Task: estimate the DFT (r2SCAN) result for the (-411) face of indium aluminum bismuth antimonide (In3Al8BiSb12) [P1, triclinic].
Answer: specific surface energy 0.50 J/m^2